First-principles data

amorphous In-Ga oxide (In:Ga = 2:1), In atom (bonded to 5 O at 2.02 to 2.22 Å), defect-free, quenched sample 7 / LAK on r2SCAN geometries (remark: such values missed their lab check, which had only other elements; a learned potential made the glass) / ¹¹⁵In NQCC (C_Q): 316 MHz
amorphous In-Zn oxide (In:Zn = 2:1), In atom (bonded to 5 O and 1 H; to 5 O without the defect; 2.12 Å from the defect) at an O vacancy holding one H (charge +1; as H on metal; the missing O was bonded to 3 In and 1 Zn; nearest metals In at 2.3 Å, In at 2.4 Å, In at 2.4 Å, Zn at 2.7 Å and In at 2.9 Å) / LAK on r2SCAN geometries (remark: such values missed their lab check, which had only other elements; a learned potential made the glass; the structure isn't a minimum in HSE06; includes a lasting rearrangement of the glass) / ¹¹⁵In NQCC (C_Q): -176 MHz
amorphous ternary oxide containing indium and zinc in a mole ratio of 5 to 1, In atom (bonded to 5 O; 3.15 Å from the defect) at interstitial H (charge +1; as a hydroxyl; nearest metals In at 2.6 Å, In at 2.8 Å, In at 2.9 Å, In at 2.9 Å and In at 3.1 Å) / r2SCAN (remark: such values missed their lab check, which had only other elements; a learned potential made the glass) / ¹¹⁵In NQCC (C_Q): -191 MHz / EFG tensor asymmetry: 0.52
amorphous phase of In-Ga-Zn-O with 3:2:1 cation stoichiometry, In atom (bonded to 6 O; 3.78 Å from the defect) at an O vacancy with one H 2.3 Å away (charge -1; as H on metal; the missing O was bonded to 2 In and 2 Ga; the metals nearest to the vacant site are In at 1.8 Å, Ga at 2.2 Å, In at 2.4 Å, Ga at 2.4 Å and In at 2.8 Å) / HSE06 on r2SCAN geometries (remark: such values missed their lab check, which had only other elements; a learned potential made the glass; metals trap two of the electrons, and in HSE06 such forms are almost never as stable as charge +1) / ¹¹⁵In NQCC (C_Q): 276 MHz
amorphous phase of In-Ga-Zn-O with 10:1:1 cation stoichiometry, In atom (bonded to 6 O and 1 H; to 6 O without the defect; 1.96 Å from the defect) at interstitial H (charge -1; as H on metal; nearest metals In at 1.7 Å, In at 2.0 Å, In at 3.1 Å, In at 3.5 Å and Ga at 3.7 Å) / LAK on r2SCAN geometries (remark: such values missed their lab check, which had only other elements; a learned potential made the glass; usually not the lowest form at this charge) / ¹¹⁵In NQCC (C_Q): 141 MHz